Ca₅Mo₂N₇ [P-1], holes / HSE06+SOC / thermopower S with 1e+18 carriers/cm³ at 600 K 705 μV/K / thermopower S with 1e+19 carriers/cm³ at 600 K 507 μV/K / thermopower S with 1e+20 carriers/cm³ at 600 K 307 μV/K / thermopower S with 1e+21 carriers/cm³ at 600 K 94 μV/K
BaO₈S₂Sr [P-3m1] / r2SCAN / formation energy per atom -2.4 eV per atom
Cu₂SSe₃SiZn [Cm] / r2SCAN / √⟨u²⟩ per Cartesian component for Cu at 298 K 0.126 angstrom / √⟨u²⟩ per Cartesian component for Zn at 298 K 0.113 angstrom / √⟨u²⟩ per Cartesian component for Si at 298 K 0.088 angstrom / √⟨u²⟩ per Cartesian component for Se at 298 K 0.095 angstrom / √⟨u²⟩ per Cartesian component for S at 298 K 0.095 angstrom
GeS₄Si [I-4], electron carriers / r2SCAN+SOC / thermopower S with 1e+18 carriers/cm³ at 600 K -598 μV/K / thermopower S with 1e+19 carriers/cm³ at 600 K -400 μV/K / thermopower S with 1e+20 carriers/cm³ at 600 K -211 μV/K / thermopower S with 1e+21 carriers/cm³ at 600 K -80 μV/K